Simulation summary

Formula & Symmetry & System & Functional & Remark & ⁹¹Zr Fermi contact term A$_{iso}$ [MHz] \\
\hline
monoclinic ZrO$_2$ & No. 14 & vacancy on the oxygen sublattice adjacent to a silicon-for-zirconium substitution, charge +1, spin 1/2, on the O site with 3 Zr at a mean 2.09 Å, about C1 symmetry, nucleus: Zr with 6 O at 2.03 to 2.29 Å, with the most spin & HSE & hardly checked against measurements for such a metal; this charge is never the stable one; much of the isotropic part may be the PAW potential's error; the isotropic part is numerically unsure by about 3 MHz; the orbital term is left out, and may be large; the isotropic part lacks core polarization & -119 \\